At the DFT-r2SCAN level, CsBiOF₂ (C2/m) shows a mass density of 6.30 g/cm³ and a cohesive energy of 3.80 eV atom⁻¹. According to DFT-r2SCAN, KLa₂Zn₃Sn₃ intermetallic (P6̄m2) has a cell volume per atom of 28.4 Å³ per atom. According to DFT-r2SCAN, Rh3Sn (I4/mmm) (no spin) has a G of 85 GPa and a Young's modulus of elasticity of 227 GPa. According to r2SCAN+rVV10, Hf₃TeSe₂S₃ (Cm) has a net magnetic moment μ of 0.00 μ_B/atom. At the DFT-r2SCAN level, Ti₂Bi intermetallic (I4/mmm) shows a net magnetic moment μ of 0.00 μ_B/atom. According to DFT-r2SCAN, LiCo(CO₃)₂ (P3̄1c) has a cell volume per atom of 8.7 Å³ per atom. According to r2SCAN+rVV10, ordered YBr₀.₅Cl₂.₅ (Pm) has a cell volume per atom of 24.4 Å³ per atom. According to DFT-r2SCAN, EuB₂O₃F₂ (Pnc2) (remark: the magnetic order is undecided) has a largest atomic magnetic moment of 6.83 μB, a saturation magnetization of 1.05 T and a lowest energy among non-FM spin configurations, referenced to FM of 0.0 meV per magnetic atom. According to DFT-r2SCAN, europium rhodium antimonide (EuRhSb) (Pnma) has a G of 36 GPa and a Young's modulus of elasticity of 95 GPa. According to DFT-PBE, ordered Rb₀.₈K₀.₂Au (I4/m) has a mass density of 5.13 g/cm³ and a cohesive energy of 2.17 eV atom⁻¹. At the DFT-HSE06 level, Bi₂Sn₅Te₄Se₄ (P3̄m1) shows a calculated min. direct gap of 0.22 eV. At the r2SCAN+rVV10 fit to orders level, KMn4AsSe3 (Amm2) (transition: Néel) shows a θ_CW (fit to energies of magnetic configurations) of -2657 K, a magnon bandwidth from energy mapping of 180 meV and a spin-wave velocity v_sw from exchange constants fitted to different magnetic orders of 51.0 km s⁻¹. According to r2SCAN+rVV10, CsK2ScV2O8 (P-3m1) has a cell volume per atom of 15.8 Å³ per atom. According to DFT-r2SCAN, calcium iron arsenide (CaFeAs₂) (P1̄) has a cell volume per atom of 20.1 Å³ per atom. According to r2SCAN+rVV10, PtSi₂As₂ (Cc) has a cell volume per atom of 18.7 Å³ per atom. At the HSEsol level, Ag2TeSe2S (Cc) shows a cell volume per atom of 24.7 Å³ per atom.